Crystal & Symmetry & System & lab value & Theory & Result \\
\hline
rutile-type calcium bromide & - & ISPIN = 1 & CaBr2 (Pnnm): density 3.353 g/cm³ (given as specific gravity), cohesive energy 263.8 kcal/mol, or 3.813 eV per atom (298 K) & DFT-PBE & theoretical density 3.20 g/cm³; cohesive energy 3.60 eV/atom \\
Sn₂Co₁₀Mn₅Sb₃ & C2/m & - & - & DFT (r2SCAN) & theoretical density 9.21 g/cm³; E_hull (compound itself excluded from the hull) -2 meV atom⁻¹; cohesive energy 4.04 eV/atom; DOS(E_F) 0.23 per eV per atom \\
Cu₃RbO₂ & P-3m1 & - & - & DFT-PBE & theoretical density 4.07 g/cm³; E_hull (compound itself excluded from the hull) -15 meV atom⁻¹; cohesive energy 3.64 eV/atom \\
UMoC & R-3m & - & - & DFT (r2SCAN) & theoretical density 13.22 g/cm³; cohesive energy 6.20 eV/atom; DOS(E_F) 0.942 per eV per atom \\
Li₅NSe & P-6m2 & - & - & r²SCAN+rVV10 & theoretical density 2.49 g/cm³; cohesive energy 2.94 eV/atom \\
NiNdSb & P6₃/mmc & - & - & DFT-PBE & theoretical density 7.84 g/cm³; E_hull (compound itself excluded from the hull) 19 meV atom⁻¹; DOS(E_F) 0.50 per eV per atom \\
Be₂RaSeBr₄ & P-42₁m & - & - & r²SCAN+rVV10 & theoretical density 4.88 g/cm³; E_hull (compound itself excluded from the hull) 79 meV atom⁻¹; cohesive energy 3.78 eV/atom \\
Co₇FeMn₄Si₄ & Pmm2 & - & - & DFT (r2SCAN) & theoretical density 7.52 g/cm³; E_hull (compound itself excluded from the hull) 19 meV atom⁻¹; cohesive energy 4.78 eV/atom; DOS(E_F) 0.25 per eV per atom \\